Calculated properties

DFT (r2SCAN) predicts that an O atom (bonded to 2 In and 1 Ga; 3.52 Å from the defect) at an O vacancy holding two H (charge +2; as one H on metal and a hydroxyl; the missing O was bonded to 2 In and 2 Ga; nearest metals Ga at 1.8 Å, In at 2.4 Å, Ga at 2.4 Å, In at 2.4 Å and Ga at 3.4 Å) in amorphous In-Ga oxide (In:Ga = 3:1) (remark: not checked against measurements; a learned potential made the glass; without the cell's charged background, about 0.2 eV higher per unit of positive charge; with the core hole its sign may differ) has an initial-state contribution to the O 1s binding energy shift from the average over O atoms in the defect-free film of 0.12 eV and an initial-state O 1s core-level binding energy shift relative to the same atom in the defect-free structure of 0.20 eV. DD-r2SCAN predicts that the iron–indium complex (Fe_Ga–In_Ga) in wurtzite GaN (P63mc) (net spin 4 μB at charge +1 and 5 μB at charge 0) has a (+/0) CTL above the VBM of 0.20 eV and a (+/0) CTL below the CBM of 3.49 eV. CCSD(T)//ωB97X-D3(BJ) gives the dissociation of an isolated CrOCl4 molecule into CrCl4 and O⁻ upon capture of a free electron (remark: not checked against measurements; some of this molecule's thresholds have a large triples correction) a 0 K thermochemical threshold energy of 0.94 eV. transition-state theory on HSE06-D3(BJ)//r2SCAN+rVV10 with a CCSD(T) cluster correction gives the etch step (*Ge)GeH2Cl + HF(g) → *GeH + GeH2ClF(g) (HF breaking the last Ge-Ge back bond) on (111)-oriented germanium in which every top surface atom carries one H atom (1.25 nm² cell) (remark: r2SCAN+rVV10 missed its lab check on barriers) a log10 of the rate of passage through the TS in s⁻¹ per free site from the gas-phase reactant at 1 Torr and 25 °C of -30.4, a log10 of the rate of passage through the TS in s⁻¹ per free site from the gas-phase reactant at 1 Torr and 250 °C of -16.1, a log10 of the rate of passage through the TS in s⁻¹ per free site from the gas-phase reactant at 1 Torr and 600 °C of -8.4, a log10 of the rate constant in s⁻¹ for reaction from the adsorbed state at 25 °C of -24.6 and a log10 of the rate constant in s⁻¹ for reaction from the adsorbed state at 250 °C of -8.9.